Simulation summary

a-InGaZnO4 cooled at a rate of 3 × 10¹² K/s, O atom (bonded to 1 In, 1 Ga and 2 Zn; 2.90 Å from the defect) at interstitial H (charge -1; as a hydroxyl; nearest metals Ga at 2.4 Å, Ga at 2.5 Å, Zn at 2.5 Å, Ga at 2.6 Å and In at 2.7 Å) | r²SCAN (remark: such values missed their lab check; a learned potential made the glass; metals trap two of the electrons, and in HSE06 such forms are almost never as stable as charge +1; includes a lasting rearrangement of the glass) | quadrupole coupling C_Q of ¹⁷O -3.77 MHz | field-gradient asymmetry η 0.47